Calculated properties

magnesium orthotellurate (No. 148)
functional: DFT-HSE06
calculated min. direct gap: 5.40 eV
calculated electronic band gap E_g with SOC included: 5.16 eV

Pb₃TiO₅ (No. 4)
functional: DFT-r2SCAN
net spin moment: 0.00 μ_B/atom

YSc(BO₃)₂ (No. 148)
functional: DFT-r2SCAN
crystal density: 3.83 g/cc
energy relative to the most stable decomposition products: 7 meV per atom
E_coh per atom: 7.05 eV/atom

Ca₄HfN₄ (No. 2)
functional: DFT-r2SCAN
shear modulus μ: 45 GPa
E: 115 GPa